Calculated properties

Crystal; Symmetry; Case; Method; Remark; Result
Ir2MnMo; P4/mmm, No. 123; neutral interstitial nitrogen (N_i), periodic cell with 32 atoms; BEEF-vdW; -; "density of states within about 0.4 eV of the Fermi level 0.686 states/eV per atom; spin polarisation near the Fermi level -7.24 %; largest spin moment on one atom 1.776 μB"
Ta3W2N5; Amm2; neutral Ta-on-W antisite (site 1 of 2), 50-atom cell; DFT (PBEsol); -; density of states within about 0.4 eV of the Fermi level 0.323 states/eV per atom
C2SiTa; Cm, No. 8; -; HSE06 hybrid DFT; -; density of states within about 0.4 eV of the Fermi level 0.225 states/eV per atom
Hf5N4; R-3m, No. 166; hafnium-site tantalum (Ta_Hf) (site 1 of 3), site fraction 1/20; MS-B86bl; doubtful: the average over energy may be far from the value at the Fermi level itself, and can even change the other way; density of states within about 0.4 eV of the Fermi level 0.409 states/eV per atom